Simulation summary

Crystal, Space group, Method, Remark, Highest Γ-point phonon frequency [cm-1]
zirconium diselenide, #164, MACE-MPA-0+D3(BJ) (machine-learned potential), without LO-TO splitting, 228
BaAl2ZrO6, Imm2, MACE-MPA-0 (machine-learned potential), without LO-TO splitting, 728